compound; symmetry; functional; ΔH_f [eV atom⁻¹]
Au1 Ga3 Pt2; C2, no. 5; PBEsol; -0.43